formula  symmetry  method  energy of formation [eV per atom]
Ni4In2Sn5Bi  P-42m  HSE06  -0.16